Calculated properties

Ta at the (20-21)[1-210] symmetric tilt grain boundary of hcp Ru, area per solute atom of 0.72 nm² by r2SCAN (remark: not checked against measurements; the host has moments that may be an artifact) → free-surface segregation energy, ΔE_seg^FS, relative to substitutional solute in bulk Ru, for the lowest-energy site on either fracture surface (negative = segregation favored) -0.45 eV
W-doped Ru(0001)/bilayer graphene coincidence interface, solute coverage of one atom per 0.82 nm², surface unit cells matched 13:16, relative rotation 13.9°, -1% and -1% strain on graphene by r2SCAN+rVV10 (remark: not checked against measurements; an idealized interface, with no sites tried inside the graphene) → free-surface segregation energy from a substitutional site in bulk Ru (negative if bound) (solute on the graphene fracture surface) 7.97 eV
Cu at the coincidence interface of Ru(0001) with N-terminated TiN(111), one solute atom per 1.01 nm², matched at 16:13 surface cells, rotated by 13.9°, TiN strained by 0.3% and 0.3% by r2SCAN (remark: not checked against measurements; an idealized interface, with no sites tried inside the TiN) → free-surface segregation energy, solute on the TiN fracture surface, referenced to a substitutional site in bulk ruthenium (negative if bound) -1.00 eV
Ti at the coincidence interface of Ru(0001) with Ta-terminated WC-type TaN(0001), one solute atom per 1.01 nm², matched at 16:13 surface cells, rotated by 13.9°, TaN strained by 2.2% and 2.2% by r2SCAN (remark: not checked against measurements; an idealized interface, with no sites tried inside the TaN; the host has moments that may be an artifact; the conductor would break within itself first) → free-surface segregation energy, solute on the TaN fracture surface, referenced to a substitutional site in bulk ruthenium (negative if bound) 0.61 eV